## γ-CuBr (space group F-43m)
r2SCAN+rVV10 results
lattice parameter along the a axis: 5.617 angstrom
measured: a = 5.68 Å (cubic)